## Ba₅CuC₂O₂ (P2/m, #10)
r2SCAN results
remark: the magnetic order is undecided
maximum local magnetic moment: 0.03 μ_B
net magnetization: 0.04 T
magnitude of the spin polarisation of the Fermi-level density of states: 8 %

## Mn₃Zn (P4/nmm, #129)
r2SCAN results
bulk modulus B0: 85 GPa

## FeO2 (P42/mnm)
r2SCAN results
net magnetic moment μ: 0.67 μB per atom

## Ga₄Al₂Te₃S₃ (Cm, #8)
evGW0 from r2SCAN results
smallest direct gap from eigenvalue self-consistent GW0: 2.02 eV

## CaMgBe₄P₄ (P3̄m1, #164)
r2SCANh results
calculated minimum direct band gap: 2.41 eV
density: 2.47 g/cm³
energy relative to competing phases: 3 meV atom⁻¹

## CrGe₄ (Im3̄m, #229)
r2SCAN results
net magnetic moment μ: 0.00 μB per atom

## TiVAs2 (P21/m)
PBEsol results
ΔHf: -0.72 eV per atom

## AuGa₃O₆ (P2/m, #10)
r2SCAN results
density: 7.83 g/cm³
energy relative to competing phases: 111 meV atom⁻¹
E_coh: 4.39 eV per atom

## SrSc2TiS6 (R-3)
r2SCAN results
ΔHf: -2.04 eV per atom

## CaMgCoSnS₄ (P3m1, #156)
r2SCAN results
density: 3.47 g/cm³
energy relative to competing phases: 64 meV atom⁻¹
E_coh: 4.17 eV per atom
density of states at the Fermi energy: 0.07 per eV per atom

## wurtz-stannite Ag₂CdGeS₄, (2 3 0) surface
r2SCAN results
remark: perhaps lowered by a distortion
E_surf: 0.30 J m-2

## Ba₆AuScAl₂Ta₂O₁₈ (Immm, #71)
r2SCAN results
shear modulus G: 91 GPa
elastic modulus (E): 230 GPa

## CuCd₄O₅ (C2/m, #12)
r2SCAN+U results
density: 7.93 g/cm³
energy relative to competing phases: 52 meV atom⁻¹

## SrCuMn2O5 (P2/c)
r2SCAN+U results
atomic volume: 11.6 Å^3/atom

## Sc₂Tc₂O₇ (Fd3̄m, #227)
r2SCAN results
net magnetic moment μ: 0.00 μB per atom

## Ba₂Ti₂Te₅ (P1̄, #2)
r2SCAN results
ΔHf: -1.30 eV per atom